{"compound": "two-atom system of uncharged Ru and Xe in free space", "system": "head-on impact, CM-frame energies, lowest electronic state obtained", "method": "scalar-relativistic MP2", "remark": "not checked against measurements", "distance of closest approach (at 3000 eV) [Å]": 0.518}
{"compound": "Si(110), with one F on each top Si atom", "system": "etch step (*Si)SiF3 + HF(g) → *SiH + SiF4(g) (HF breaking the last Si-Si back bond; once the site has reacted with 2 F2), 1.25 nm² cell", "method": "r2SCAN+rVV10", "remark": "may include the relief of strain in an etched pit", "zero-point correction to the reaction energy (from the separated reactants to the separated products) [eV]": 0.01}